Calculated properties

Compound; Case; Method; Remark; Result
β-Si3N4(0001) with 6.0 NH2 and 6.0 NH per nm²; "band of the antisymmetric N-H stretch of hydrogen-bonded NH2 bonded to Si (mixed with the antisymmetric N-H stretch of weakly hydrogen-bonded NH2 bonded to Si; one mode per cell) at the reacting site after the step Ru(dmbd)(CO)3 → Ru(dmbd)(CO)2* + CO (dmbd = 2,3-dimethylbutadiene), 1.5 nm² cell"; r2SCAN+rVV10; the product may have lower forms; "mean bond length ⟨r⟩ of the stretching bonds 1.008 angstrom; longitudinal interatomic force constant (Cartesian IFC) of the bond 42.7 eV/Å²; r(H···N/O) hydrogen bond 2.14 angstrom"
hydroxylated α-cristobalite SiO2(101) (single silanols, 4.9 OH/nm²); "band of the O-H stretch of weakly hydrogen-bonded OH bonded to Si (the higher in wavenumber of 2 such; 2 modes per cell) at the reacting site before the step O-H* + SiMe2(NMe2)2 → O-SiMe(NMe2)2* + CH4, cell covering 1.6 square nanometres"; r2SCAN+rVV10; -; "mean bond length ⟨r⟩ of the stretching bonds 0.964 angstrom; longitudinal interatomic force constant (Cartesian IFC) of the bond 48.9 eV/Å²; hydrogen-bonding distance r(H···O) 2.55 angstrom"
2×1-reconstructed (100) face of silicon with one hydrogen atom chemisorbed on every dimer atom; "band of the symmetric Ir-O stretch of O bonded to C and Ir (mixed with the C-C stretch of CH3 bonded to C; one mode per cell) at the reacting site after the step Si-H* + Ir(acac)3 → Si-Ir(acac)2* + Hacac, cell covering 1.2 square nanometres"; rev-vdW-DF2; the product may have lower forms; mean bond length ⟨r⟩ of the stretching bonds 2.012 angstrom